RPBE on r2SCAN geometries gives Cd diffusing by the vacancy mechanism in cubic HfN (Fm-3m) (substitutional on the N site, paired with V_N) (remark: not checked against measurements; activation energies built on it missed their lab check) an activation energy for migration in three dimensions of 2.90 eV and a highest transition-state energy among the impurity hops, referenced to the ground-state impurity–vacancy complex of 2.65 eV. GGA-PBEsol gives diffusion of the pair of substitutional Cl and a vacancy on Ni sites along the Σ5 (210)[001] symmetric tilt grain boundary in CsCl-type NiAl (remark: not checked against measurements; a lower path may exist) an activation energy for migration along [001] of 1.51 eV, an activation energy for migration along [1-20] of 2.72 eV, an excess migration barrier over bulk for the easiest direction of -1.28 eV and a migration barrier in the easiest direction minus the bulk's, plus the segregation energy of -2.93 eV. optB86b-vdW on r2SCAN geometries predicts that Os diffusing by the vacancy mechanism in hexagonal TaN (P-62m) (substitutional on the Ta site, paired with V_Ta) (remark: not checked against measurements; activation energies built on it missed their lab check) has an E_m along [001] of 3.64 eV, an E_m (3D), upper bound of 4.99 eV and a highest transition-state energy among the impurity hops, referenced to the ground-state impurity–vacancy complex of 2.01 eV. RPBE on r2SCAN geometries predicts that interstitial Cr (Cr_i) diffusion in orthorhombic NiSi (Pnma) (lattice parameters b < a < c) (remark: not checked against measurements) has an activation energy for migration within the (100) plane of 2.42 eV, an E_m (3D), upper bound of 2.68 eV, a solution energy at the highest saddle point, relative to bulk Cr of 4.12 eV, a true interstitial energy above the ground-state configuration on a host lattice site of 1.45 eV and a migration barrier for purely interstitial diffusion, without occupying a host lattice site of 0.97 eV. RPBE on r2SCAN geometries predicts that Na migration by the vacancy mechanism in Ti3SiC2 (P63/mmc) (on Si's site, paired with a vacancy of Si) (remark: not checked against measurements; activation energies built on it missed their lab check) has an activation energy for migration within the (001) plane of 0.82 eV and a highest transition-state energy among the impurity hops, referenced to the ground-state impurity–vacancy complex of 0.69 eV. optB86b-vdW on r2SCAN geometries gives interstitial Ge (Ge_i) diffusion in hexagonal Ta5N6 (P6_3/mcm) (remark: not checked against measurements; a lower path may be missing; may be a little too low, as the path may rely on the cell's periodic images) an activation energy for migration within the (001) plane of 3.36 eV, an E_m (3D), upper bound of 6.96 eV and a solution energy at the highest saddle point, relative to bulk Ge of 7.68 eV. optB86b-vdW on r2SCAN geometries gives Sc migration by the vacancy mechanism in NbN (P-6m2) (on Nb's site, paired with a vacancy of Nb) (remark: not checked against measurements; activation energies built on it missed their lab check) an activation energy for migration within the (001) plane of 3.08 eV, an E_m (3D), upper bound of 3.45 eV and a highest transition-state energy among the impurity hops, referenced to the ground-state impurity–vacancy complex of 1.82 eV. PBEsol on r2SCAN geometries predicts that interstitial Cd (Cd_i) diffusion in trigonal V2N (P-31m) (remark: not checked against measurements) has an activation energy for migration within the (001) plane of 1.70 eV, an activation energy for migration in three dimensions of 2.68 eV and a solution energy at the highest saddle point, relative to bulk Cd of 9.28 eV.